compound  space group  system  measured  method  remark  refractive index  optical anisotropy Δn
rutile stannic oxide  P4$_{2}$/mnm  -  refractive index = 2 (at 589 nm), size of the birefringence = 0.096 (cassiterite, at 589 nm, mean value, natural mineral)  DFT-PBE  of the electrons alone, at long wavelengths  2.20  0.0629
calcium metavanadate  C2/m  at the r2SCAN geometry  -  r2SCAN with independent particles and HSE06's gap, at long wavelengths  -  1.99  0.123
diamond (carbon)  -  at the r2SCAN geometry  refractive index = 2.42 (diamond, visible light); C (graphite, P63/mmc): size of the birefringence = 0.5 (single crystal)  r2SCAN with independent particles and G0W0's gap, at long wavelengths  -  2.26  0.000
Ba3MgNb2O9  P-3m1  -  -  B3LYP  of the electrons alone, at long wavelengths  2.05  0.0312
LiZnPO4  Cc  -  -  DFT-PBE  of the electrons alone, at long wavelengths  1.63  0.0116
zincochromite (zinc chromite)  -  geometry: r2SCAN+U  -  r2SCAN+U with independent particles and G0W0's gap, at 589 nm  -  2.18  0.00766
beryllium aluminium silicate  P6/mcc  -  refractive index = 1.58 (beryl, single crystal, at 589 nm), size of the birefringence = 0.006 (beryl, single crystal, at 589 nm)  DFT-PBE  of the electrons alone, at long wavelengths  1.59  0.00354
perovskite barium zirconium trisulfide  -  r2SCAN-D4 optimized structure  -  DFT-r2SCAN  of the electrons alone, at long wavelengths  2.87  0.0228